Computed values

When La3In2Ga [P-3m1] is calculated with DFT-HSE06, the computed E_gap is 0.00 eV.
When the (10-10) surface of YNi2CuGa4 [R-3m] (4.7 Å film) is calculated with N12, the computed E_gap is 0.00 eV.
When a (010)-oriented surface of In2PSb [#8] (8.8 Å thick film) is calculated with DFT-HSE06, the computed E_gap is 1.61 eV.
We ran HISS on MoRu7 [#187] and found that its computed E_gap is 0.00 eV.